| Formula | Space group | Case | Method | Remark | Result |
|---|---|---|---|---|---|
| gas-phase reaction V(vinyl)Cl3 → VCl3 + vinyl | - | - | a collision-limit estimate on PBE0-D3(BJ) | not checked against measurements | maximum possible log10 k∞ at 200 °C, k∞ in s⁻¹ -3.3; maximum possible log10 k∞ at 300 °C, k∞ in s⁻¹ 0.5; maximum possible log10 k∞ at 400 °C, k∞ in s⁻¹ 3.2 |
| ruthenium aluminide | Pm-3m | point defect S_i, ground-state configuration, S adjacent to 2 Al and 4 Ru, for H2S reacting to give dissolved S and free H2 | PBEsol on rescaled r²SCAN geometries | not checked against measurements | solution energy E_sol excluding zero-point energy 2.84 eV; ZPE-corrected solution energy (ZPE from r2SCAN) 2.78 eV |
| NiSi | Pnma | P trapped at a vacancy of Ni, P next to 5 Ni and 3 Si, one Si atom moved from its own site to a site of Ni | r²SCAN+rVV10 on rescaled r²SCAN geometries | not checked against measurements | ZPE-uncorrected E_bind(P_i–vacancy) with attraction taken as positive 2.02 eV; energy released when the vacancy captures an interstitial P atom (positive if exothermic, with r²SCAN zero-point correction) 2.03 eV |
| otherwise clean Ge(001)-2×1 with its in-plane lattice constant strained by −3.0% | - | reaction Cl* + H* → HCl(g) (recombinative desorption) at the two atoms of one dimer (Ge-Cl and Ge-H), periodic surface cell, 2.41 nm² | HSE06-D3(BJ)//r²SCAN+rVV10 | r2SCAN+rVV10 missed its lab check on barriers | forward activation energy 1.65 eV; activation energy of the reverse reaction starting from the adsorbed products 0.12 eV; effective energy barrier including the desorption step (largest climb from any state to any later state) 1.87 eV |
| ZrNi2Si2 | I4/mmm | - | r²SCAN+SOC + Boltzmann transport | the same calculation in r2SCAN missed its lab check | EMFP at 295 K, ∥ a (ρλ product / phonon-limited resistivity) 7.35 nm; electron mean free path λ along c at 295 K, from the ρλ product and the phonon-limited resistivity 8.38 nm; current-weighted electron mean free path along the a axis at 295 K 8.36 nm; current-weighted electron MFP along c at 295 K 9.24 nm |
| t-ZrO2 (100) slab in vacuum (P42/nmc, 8 cation layers) | - | Miller indices referred to a 3.6 × 3.6 × 5.2 Å cell, under +3% biaxial strain, clean surfaces | r²SCAN+rVV10 | not checked against measurements; the film left that phase as it relaxed, and what it became depends on the search; the k-mesh can miss a band edge | mean IE of the two faces 6.19 eV; electron affinity referenced to the mean vacuum level of the two surfaces 2.00 eV; calculated band gap (counting any surface states) 4.19 eV |
| cyclo[CCHCHCHCH] adsorbed on Mo/Si-terminated tetragonal MoSi2(110) | - | - | optB88-vdW//rev-vdW-DF2 | the same calculation in rev-vdW-DF2 missed its lab check | ΔE_form (ref. CH4(g) and H2(g)) 5.10 eV |
| fluorinated bixbyite In2O3(111), with 3.4 bridging F per nm² | - | etch step *InF + *O + HF(g) + H2O(g) → *InF-F + *O-H + H2O(g) (HF splitting its H-F bond over InF and O, with H2O as the proton's relay), at a site with one In that starts bonded to O at 2.15, O at 2.16, O at 2.20, O at 2.25, O at 2.27 and F at 2.28 Å, 1.78 nm² cell | r²SCAN+rVV10 | - | ZPE correction to the coadsorption energy of both molecules before reaction 0.18 eV |
| zinc blende Ga0.75Sc0.25N doped with 12.5% Gd on the cation sites | - | no applied stress, one SQS realization with cell contents Ga30Sc12Gd6N48 | DFT-PBEsol | not checked against measurements | unit-cell parameter a 4.681 Å |
| stacking fault on (0 0 1) with displacement vector 1/4[1 1 0] in C54 TiSi2 | - | lattice parameters ordered a < b < c | DFT-r2SCAN | not checked against measurements | stacking fault energy 0.187 J/m² |
| Mo(EtBz)2/NH3 thermal ALD process for Mo on Mo(110) | - | doses: 10 Pa for 2 s then 100 Pa for 10 s, with 5 s purges, PhEt: ethylbenzene | a mean-field microkinetic model on rev-vdW-DF2 (worse than guessing on published processes) | this model missed its lab check; the model has no sink for the precursor's carbon, so any that stays limits growth; no growth of Mo, with solid MoN favoured; that may be false, as this functional puts deposition too far uphill | net Mo GPC at 100 °C 0.00 atoms/nm² |
| titanium impurity at the (11-24)[1-100] symmetric tilt boundary in hexagonal close-packed ruthenium | - | 0.65 nm² per solute atom | DFT-PBEsol | only its sign in r2SCAN was checked against measurements | free-surface minus interface segregation energy per solute atom (Rice-Wang, negative = embrittling), with the most stable site on either fracture surface -0.61 eV |
| the Al vacancy on fcc Al(210) | - | ideal cut | r²SCAN + transition-state theory with r²SCAN vibrations | this method missed its lab check on pure metals' adatoms; this ideal face wouldn't be stable in equilibrium | log10 D_defect (cm²/s) at 300 °C, ⊥ [001] -8.1 |
| a-TiO2 (4.1 OH/nm²) | - | reaction Hf(MeCp)2Me2 → Hf(MeCp)2Me* + Me* (Hf(MeCp)2Me2 = dimethylbis(methylcyclopentadienyl)hafnium), simulation cell cross-section 1.46 nm² | r²SCAN+rVV10 | one patch of a glass that a learned potential made; the path runs on past a lower product | length of the Hf-O bond created by the reaction, measured in the product 2.17 Å; length of the C-Ti bond created by the reaction, measured in the product 2.15 Å |
| IGZO | P2/m | point defect N_O, Ga and Zn ordered in rows, charge 0, spin 1/2, on the O site with 2 Ga and 2 Zn at a mean 2.03 Å, about Cs symmetry, nucleus: N with 2 Ga at 1.92 Å and 1 Zn at 1.98 Å, part of the defect and with the most spin | PBEsol on HSE06 geometries | - | a_iso(¹⁴N) 24.0 MHz; dipolar hyperfine coupling T of ¹⁴N (A∥ = A_iso + 2T) 33.9 MHz; ¹⁴N NQCC 3.67 MHz; spin density integrated over the atom's Voronoi cell 0.730 electrons |
| bare Cu(111) slab | - | Cl atom (in C3H7Cl2Si; bonded to Si) of reacted Si(nPr)Cl3 (split into C3H7Cl2Si (on Cu) and Cl (on Cu)), adsorbate coverage of 1.14 per nm² | r²SCAN ΔSCF on r²SCAN+rVV10 geometries | its lab check passed, but had no case like this; other products may be lower | Cl 2p3/2 binding energy (referenced to the Fermi level, calibrated to one measured line) 198.95 eV |